DFT results

clean TiN(100), reaction Zr(NMe2)4 → Zr(NMe2)3* + NMe2* (dissociative adsorption), surface cell area 1.16 nm²
functional: r2SCAN+rVV10
remark: crowded by its periodic images; its electronic state is in doubt
TS bond length of the Zr–N bond that is cleaved: 3.41 angstrom
lower bound on the magnitude of the imaginary frequency at the transition state: 160 cm^-1